With PBE, we obtain for TaOS [Cmmm] (fixed TaOSe cell) a density of states within about 0.2 eV of the Fermi level of 0.531 states/eV per atom. Calculations on SrIr2 [Fd-3m] (-1% biaxial strain in the (001) plane) with SCAN yield a density of states within about 0.2 eV of the Fermi level of 1.007 states/eV per atom.